We ran ωB97M-V/SMD//B3LYP-D4 on the aqueous cleavage of the Si-Cl bond of Si(OSiH3)(OH)2-Cl (a cluster model of SiO2 with leftover Cl) by F⁻ (3 further explicit waters, etchant at 1 mol/L, associative path) (remark: this method missed its lab check) and found that its G(reactant complex) − G(separated reactants) at 25 °C is 7.9 kJ mol⁻¹, its G_rel of the 1st TS (forming Si–F bond, 25 °C, zero at separated reactants) is 23.5 kJ mol⁻¹, its Gibbs free energy of the intermediate (adduct) relative to the separated reactants at 25 °C is -9.7 kJ mol⁻¹, its ΔG(isolated reactants → transition state 2) for cleavage of the Si–Cl bond at 25 °C is -9.6 kJ mol⁻¹ and its product-complex free energy at 25 °C, referenced to the free reactants is -66.5 kJ mol⁻¹. We ran r2SCAN + T-matrix and Boltzmann transport on La on In's site in ZnInGaO4 (R3m) (ordered model, neutral, 1e20 defects/cm³) (remark: this method missed its lab check; the real, disordered material conducts heat much less well) and found that its lattice thermal conductivity perpendicular to the c axis at 300 K is 24.1 W/m·K and its κph(300 K) along c is 17.9 W/m·K. We ran LAK + Boltzmann transport with a constant mean free path on PdP3 (Im-3) (r2SCAN structure) (remark: the same calculation in r2SCAN missed its lab check) and found that its weak-field ordinary Hall coefficient at 295 K is 5.28 ×10⁻¹⁰ m³/C. We ran r²SCAN on a Si-on-Hf substitution adjacent to a Si-on-Hf substitution in baddeleyite-type HfO2 (charge 0) and found that its q_Bader(O) for one atom 3.1 Å from the defect center is -1.31 e, its q_Bader(O) for one atom 3.3 Å from the defect center is -1.32 e, its q_Bader(O) for one atom 3.5 Å from the defect center is -1.27 e, its q_Bader(O) for one atom 3.6 Å from the defect center is -1.41 e, its O Bader charge averaged over 2 atoms located 3.7 Å from the center of the defect is -1.48 e and its q_Bader(O) for one atom 4.5 Å from the defect center is -1.29 e.